Task: estimate the r²SCAN+D3(BJ) result for LiF2H (space group R-3m, #166) (remark: doubtful: it includes the strain energy of another functional's geometry).
Answer: E_form -2.5 eV per atom
In the lab, it shows a formation enthalpy of -938.05 kJ/mol.

Task: estimate the LDA result for SrPbCuO2F2 (space group Cmcm, #63) (remark: doubtful: it includes the strain energy of another functional's geometry).
Answer: E_form -2.3 eV per atom

Task: estimate the LDA result for Y3Fe2B2N3 (space group I4/mmm, #139) (remark: doubtful: it includes the strain energy of another functional's geometry).
Answer: E_form -1.6 eV per atom

Task: estimate the MS1 result for ordered ZnSn0.5Si0.5As2 (space group P1, #1) (remark: doubtful: it includes the strain energy of another functional's geometry).
Answer: E_form -0.1 eV per atom

Task: estimate the r²SCAN result for NbMoRuC (space group P-6m2, #187).
Answer: E_form -0.2 eV per atom

Q: What does GGA-PBEsol give for Ag6Al (space group C2/m, #12)?
A: The E_form is -0.1 eV per atom.

Task: estimate the SOGGA result for La2Lu2Te2SeS (space group P2/m).
Answer: E_form -1.6 eV per atom

Task: estimate the HSE06+D3(BJ) result for AlGa5Te6 (space group Cm, #8).
Answer: E_form -0.4 eV per atom